## Ti2Ga3 in P4/m, (110) surface, 13.2 Å film
r2SCAN results
work function: 3.76 eV

## tetragonal Ga₇P₂As₅ in I4̄m2, No. 119, antimony substitutional on arsenic (site 3 of 3), 1 in 10
r2SCAN+D3(BJ)-ATM results
substitution energy: 0.77 eV

## monoclinic PdBa₂PH(100) surface in P2₁/m, No. 11, 13.0 Å film
AM05 results
ionization energy: 0.70 eV

## palmierite-type barium orthovanadate, chromium substitutional on vanadium, 1 in 4
PBEsol results
net spin moment of the cell: 1 μB
largest spin moment on one atom: 0.704 μB

## Mg2Cd4Te3Se3 in P1
PBEsol results
formation energy: -0.64 eV/atom

## NbIr, (101) film, about 9 Å thick
LDA results
theoretical band gap: 0.00 eV

## tetragonal AlMnAg₂S₄ in I4̄, No. 82, neutral silver vacancy defect (site 2 of 2), 32-atom cell
PBEsol results
spin polarisation near the Fermi level: 98.09 %
net spin moment of the cell: 15 μB
largest spin moment on one atom: 3.434 μB

## trigonal MoZrN₂(101̄0) surface in P31m, No. 157, 15.1 Å film
SCAN+rVV10 results
remark: doubtful: it includes the strain energy of another functional's geometry
surface energy: 3.36 J/m2